DFT results

DD-r2SCAN run on zinc-blende SiGe (F-43m), interstitial Si, an ordered alloy, net spin 1 μB at charge +1 and 0 μB at charge 0 (remark: one charge is never the lowest (negative U); one vibration describes it poorly; the carrier changes its orbital on the way; such barriers missed their lab check, and real ones can be far lower) finished: electron capture barrier from Marcus theory (initial charge state +1) = 0.28 eV, classical hole capture barrier at charge 0 from the configuration coordinate diagram = 0.03 eV, Marcus hole-capture barrier, q = 0 = 0.03 eV
HISS run on monoclinic HfO₂, point defect Sr_Hf, total spin moment of 0 μB in the 0 charge state and 1 μB in the -1 charge state, with a metastable structure in the 0 charge state (remark: one charge is never the lowest (negative U); the host also self-traps holes; from an extrapolated curve; such barriers missed their lab check, and real ones can be far lower) finished: Marcus hole-capture barrier, q = -1 = 0.30 eV
DFT-r2SCAN run on InGaZnO₄ (#10), Hf_In-Vac_O complex, cation-ordered model, In site with 6 nearest-neighbour O averaging 2.19 Å, O site with 1 Ga and 3 In nearest neighbours averaging 2.15 Å, net spin moment 1 μB for charge +2 and 0 μB for charge +1, metastable structure for charge +1 (remark: one charge is never the lowest (negative U); the pair isn't bound at some charges; from an extrapolated curve; such barriers missed their lab check, and real ones can be far lower) finished: electron capture barrier from Marcus theory (initial charge state +2) = 0.11 eV, Marcus hole-capture barrier, q = +1 = 0.20 eV
DD-r2SCAN run on m-ZrO₂, point defect Ru_Zr, spin magnetic moments of 2 and 1 μB in charge states 0 and -1, respectively (remark: the host also self-traps holes; such barriers missed their lab check, and real ones can be far lower) finished: Marcus hole-capture barrier, q = -1 = 1.46 eV
DD-r2SCAN run on diamond cubic Si (Fd-3m), Pt on Si's site next to interstitial H, net spin 1 μB at charge 0 and 0 μB at charge -1 (remark: the spin is unsure; other motions may carry the capture; such barriers missed their lab check, and real ones can be far lower) finished: electron capture barrier from Marcus theory (initial charge state 0) = 0.18 eV
HISS run on 4H-SiC, Hᵢ-Nᵢ complex, spin magnetic moments of 1 and 0 μB in charge states +1 and 0, respectively (remark: such barriers missed their lab check, and real ones can be far lower) finished: electron capture barrier from Marcus theory (initial charge state +1) = 2.38 eV, classical hole capture barrier at charge 0 from the configuration coordinate diagram = 0.03 eV, Marcus hole-capture barrier, q = 0 = 0.03 eV
DFT-r2SCAN run on alpha-Ge, point defect Hg_Ge, spin magnetic moments of 2 and 1 μB in charge states 0 and -1, respectively (remark: the spin is unsure; less sure for a partly filled level; depends on the cell's size; a real capture probably passes through an excited state; the carrier changes its orbital on the way; such barriers missed their lab check, and real ones can be far lower) finished: electron capture barrier from Marcus theory (initial charge state 0) = 1.04 eV, Marcus hole-capture barrier, q = -1 = 0.08 eV
HISS run on wurtzite GaN (#186), point defect Ru_Ga, spin magnetic moments of 0 and 1 μB in charge states +1 and 0, respectively (remark: such barriers missed their lab check, and real ones can be far lower) finished: electron capture barrier from Marcus theory (initial charge state +1) = 0.18 eV, classical hole capture barrier at charge 0 from the configuration coordinate diagram = 1.32 eV, Marcus hole-capture barrier, q = 0 = 1.13 eV
HISS run on α-quartz SiO2 (P3221), Pb on Si's site, net spin 0 μB at charge 0 and 1 μB at charge -1 (remark: such barriers missed their lab check, and real ones can be far lower) finished: Marcus hole-capture barrier, q = -1 = 2.45 eV
DD-r2SCAN run on β-Ga₂O₃ (#12), point defect Vac_Ga, on Ga bonded to 4 O at 1.84 Å on average, magnetization 3 μB per cell at charge +2 and 2 μB per cell at charge +1 (remark: the same atoms are lower as another defect; the spin is unsure; such barriers missed their lab check, and real ones can be far lower) finished: electron capture barrier from Marcus theory (initial charge state +2) = 1.63 eV
DD-r2SCAN run on β-Si₃N₄, point defect Oᵢ, total spin moment of 1 μB in the +1 charge state and 0 μB in the 0 charge state, with a metastable structure in the 0 charge state (remark: such barriers missed their lab check, and real ones can be far lower) finished: Marcus hole-capture barrier, q = 0 = 0.01 eV
DFT-r2SCAN run on sapphire (Al₂O₃), point defect Rhᵢ, total spin moment of 0 μB in the +3 charge state and 1 μB in the +2 charge state, with a metastable structure in the +2 charge state (remark: such barriers missed their lab check, and real ones can be far lower) finished: electron capture barrier from Marcus theory (initial charge state +3) = 1.19 eV, classical hole capture barrier at charge +2 from the configuration coordinate diagram = 0.46 eV, Marcus hole-capture barrier, q = +2 = 0.36 eV
DD-r2SCAN run on HfSiO4 (I41/amd), vacancy of Si, net spin 2 μB at charge 0 and 1 μB at charge -1 (remark: the same atoms are lower as another defect; such barriers missed their lab check, and real ones can be far lower) finished: Marcus hole-capture barrier, q = -1 = 0.33 eV